DFT results

## cubic MgPt<sub>7</sub> (space group Fm-3m, No. 225)
r2SCAN meta-GGA results
magnetic moment: 0.00 μB/atom

## NiGaO3 (space group P-1)
r2SCAN+U results
volume: 10.2 Å³/atom